Calculations on Nb replacing Ti in trigonal Hf3TiS5Se3 (space group P3m1, No. 156) (1 in 4) with PBE+D3(BJ) yield a cell length a of 3.593 angstrom, a c-axis lattice parameter of 23.40 angstrom, a ⟨d⟩ from the doped site to its 6 NNs of 2.552 angstrom and a per-atom volume change ΔV/V0 of -0.068 %.

With r²SCAN, we obtain for Bi substituting for Pb in TlPbI3 (space group Cmcm) (1 in 6) a cell length a of 4.649 angstrom, a cell length b of 15.12 angstrom, a c-axis lattice parameter of 12.15 angstrom, a ⟨d⟩ from the doped site to its 6 NNs of 3.200 angstrom and a per-atom volume change ΔV/V0 of 0.543 %.

With rev-vdW-DF2, we obtain for Sb replacing Te (site 2 of 4) in trigonal GeBi4Te7 (space group P-3m1, No. 164) (1 in 21) a cell length a of 4.378 angstrom, a c-axis lattice parameter of 23.80 angstrom, a ⟨d⟩ from the doped site to its 6 NNs of 3.185 angstrom and a per-atom volume change ΔV/V0 of -0.831 %.

With r²SCAN, we obtain for Ga substituting for Re in Cs2ReCl6 (space group Fm-3m) (1 in 4) a cell length a of 10.33 angstrom, a ⟨d⟩ from the doped site to its 6 NNs of 2.394 angstrom and a per-atom volume change ΔV/V0 of -0.515 %.

With GGA-PBEsol, we obtain for vanadium replacing Mo in tetragonal ordered W0.5Mo0.5O3 (space group P4cc, No. 103) (1 in 4) a cell length a of 5.249 angstrom, a ⟨d⟩ from the doped site to its 5 NNs of 1.820 angstrom and a per-atom volume change ΔV/V0 of 1.737 %.

Calculations on GeSi3C3Sn (space group P3m1) (under -1.5% of biaxial strain in the (0001) plane (on the ordered crystal's own axes)) with GGA-PBEsol yield a cell length a of 3.302 angstrom and a c-axis lattice parameter of 11.49 angstrom.

Calculations on In (space group I4/mmm) with GGA-PBE (remark: doubtful: the k-mesh, or the interpolation on it, may be too coarse) yield a cell length a of 3.471 angstrom, a c-axis lattice parameter of 4.559 angstrom and an average distance from each atom to its closest neighbor of 3.350 angstrom. Experimentally, it has a = 4.598 Å (tetragonal, 298 K, face-centred cell).

Calculations on cubic Sr2TiReO6 (space group Fm-3m, No. 225) with GGA-PBEsol yield a cell length a of 7.850 angstrom.

Calculations on rhombohedral LiCd5O3F5 (space group R3m, No. 160) with GGA-PBEsol yield a cell length a of 6.705 angstrom and a c-axis lattice parameter of 16.11 angstrom.

With DFT-LDA, we obtain for rhombohedral CdHgSSe (space group R3m, No. 160) a cell length a of 4.187 angstrom, a c-axis lattice parameter of 20.47 angstrom, a volumetric mass density of 6.796 g/cc, an average distance from each atom to its closest neighbor of 2.530 angstrom and a minimum interatomic distance of 2.497 angstrom.

Calculations on orthorhombic ordered Ge0.25Si0.75O2 (space group Cmmm, No. 65) with r²SCAN yield a cell length a of 5.972 angstrom, a cell length b of 6.018 angstrom and a c-axis lattice parameter of 5.454 angstrom.

Calculations on Ga replacing Sn in cubic ZrNi4Sn (space group F-43m, No. 216) (1 in 4) with r²SCAN yield a cell length a of 6.836 angstrom, a ⟨d⟩ from the doped site to its 16 NNs of 2.833 angstrom and a per-atom volume change ΔV/V0 of -1.405 %.

Calculations on hexagonal AgAl (space group P-6m2, No. 187) with DFT-LDA yield a cell length a of 2.895 angstrom and a c-axis lattice parameter of 4.327 angstrom.

With GGA-PBEsol, we obtain for monoclinic CoPdGeSi (space group P2_1, No. 4) a cell length a of 4.695 angstrom, a cell length b of 4.691 angstrom, a c-axis lattice parameter of 4.719 angstrom, a volumetric mass density of 8.503 g/cc, an average distance from each atom to its closest neighbor of 2.402 angstrom and a conventional unit cell angle β of 90.61 degrees.

With GGA-PBEsol, we obtain for Ga replacing Ge in monoclinic ordered Ge0.25Si0.75 (space group C2/m, No. 12) (1 in 8) a cell length a of 12.90 angstrom, a cell length b of 3.882 angstrom, a c-axis lattice parameter of 6.741 angstrom and a per-atom volume change ΔV/V0 of 0.121 %.

With r²SCAN, we obtain for Co substituting for Pt in PtHg2 (space group P4/mmm) (1 in 8) a cell length a of 4.749 angstrom, a c-axis lattice parameter of 2.970 angstrom, a ⟨d⟩ from the doped site to its 10 NNs of 2.793 angstrom and a per-atom volume change ΔV/V0 of -1.128 %.

Calculations on monoclinic In3GaPAs3 (space group Pm, No. 6) with GGA-PBE yield a cell length a of 6.992 angstrom, a cell length b of 4.243 angstrom and a c-axis lattice parameter of 7.367 angstrom.

With r²SCAN, we obtain for tetragonal LaAlO3 (space group I4/mcm, No. 140) a cell length a of 5.349 angstrom and a c-axis lattice parameter of 7.603 angstrom.

Calculations on trigonal CoPtNi (space group P3m1, No. 156) with GGA-PBE yield a cell length a of 2.659 angstrom and a c-axis lattice parameter of 6.300 angstrom.

Calculations on tetragonal ordered CdS0.6Se0.4 (space group I-4m2, No. 119) with r²SCAN yield a cell length a of 4.236 angstrom, a c-axis lattice parameter of 29.84 angstrom, a volumetric mass density of 5.063 g/cc, an average distance from each atom to its closest neighbor of 2.582 angstrom and a minimum interatomic distance of 2.555 angstrom.

With GGA-PBEsol, we obtain for rhombohedral InAlPSb (space group R3m, No. 160) a cell length a of 4.213 angstrom and a c-axis lattice parameter of 21.08 angstrom.

With r2SCAN+D3(BJ), we obtain for triclinic AlB5N5As (space group P1, No. 1) a cell length a of 2.520 angstrom, a cell length b of 6.666 angstrom, a c-axis lattice parameter of 9.076 angstrom, a volumetric mass density of 2.531 g/cc, an average distance from each atom to its closest neighbor of 1.529 angstrom and an average distance between each Al atom and its closest neighbour of 1.843 angstrom.

With GGA-PBEsol, we obtain for tetragonal CoNiAg2Cu4 (space group P4/nmm, No. 129) a cell length a of 3.749 angstrom, a c-axis lattice parameter of 14.19 angstrom, a volumetric mass density of 9.787 g/cc, an average distance from each atom to its closest neighbor of 2.579 angstrom and an average distance from Ni to its 12 nearest neighbors of 2.602 angstrom.

With r²SCAN, we obtain for Ga replacing Sn in trigonal SnGe4C (space group P3m1, No. 156) (1 in 4) a cell length a of 3.833 angstrom, a c-axis lattice parameter of 9.675 angstrom, a ⟨d⟩ from the doped site to its 4 NNs of 2.404 angstrom and a per-atom volume change ΔV/V0 of -2.812 %.

Calculations on As substituting for Si in A15 V3Si (space group Pm-3n) (25% As) with GGA-PBE yield a cell length a of 4.711 angstrom, a ⟨d⟩ from the doped site to its 12 NNs of 2.662 angstrom and a per-atom volume change ΔV/V0 of 0.564 %.

Calculations on a slab cut parallel to the (010) plane of HfO2 (about 8 Å thick) with GGA-PBEsol yield a cell length a of 5.078 angstrom, a cell length b of 5.246 angstrom, an average distance from each atom to its closest neighbor of 2.001 angstrom and a thickness t measured between outermost atomic centres of 6.719 angstrom.

With GGA-PBE, we obtain for AgZr2 (space group I4/mmm) a cell length a of 3.263 angstrom, a c-axis lattice parameter of 12.11 angstrom, a volumetric mass density of 7.477 g/cc, an average distance from each atom to its closest neighbor of 3.040 angstrom and a minimum interatomic distance of 3.040 angstrom. As measured, it has a = 3.246, c = 12.004 Å (MoSi2 type).

Calculations on monoclinic LiAsSe2 (space group C2/m, No. 12) with r²SCAN yield a cell length a of 7.894 angstrom, a cell length b of 7.962 angstrom and a c-axis lattice parameter of 5.742 angstrom.

Calculations on WMoS4 (space group P-6m2) with rVV10 yield a cell length a of 3.214 angstrom and a c-axis lattice parameter of 12.45 angstrom.

Calculations on monoclinic GaAl3B2As6 (space group Cm, No. 8) with GGA-PBE yield a cell length a of 12.82 angstrom, a cell length b of 3.826 angstrom and a c-axis lattice parameter of 10.97 angstrom.

Calculations on rhombohedral BeGePAs (space group R3m, No. 160) with GGA-PBEsol yield a cell length a of 3.752 angstrom and a c-axis lattice parameter of 18.17 angstrom.

Calculations on S replacing O in hexagonal Zr3O (space group P6_322, No. 182) (1 in 6) with GGA-PBEsol yield a cell length a of 5.631 angstrom, a c-axis lattice parameter of 5.258 angstrom, a ⟨d⟩ from the doped site to its 6 NNs of 2.415 angstrom and a per-atom volume change ΔV/V0 of 3.574 %.